Bi$_7$PtSb$_{24}$S$_{48}$ in P1, triclinic was studied in r2SCAN+rVV10, where its atomic volume equals 24.9 Å³ per atom.